Simulation summary

A Zn atom (bonded to 4 O; 2.82 Å from the defect) at an O vacancy (charge 0; the missing O was bonded to 1 In, 1 Ga and 2 Zn; nearest metals Ga at 1.7 Å, Zn at 1.7 Å, In at 2.6 Å, Zn at 2.8 Å and Ga at 3.7 Å) in amorphous InGaZnO4 (cooled at 3 K/ps) was studied in DFT-r2SCAN (remark: not checked against measurements; a learned potential made the glass; with the core hole its sign may differ), where its initial-state Zn 1s binding-energy shift (relative to its element's mean in the defect-free film) equals 0.34 eV and its initial-state Zn 1s binding-energy shift (relative to the same atom without the defect) equals 0.66 eV.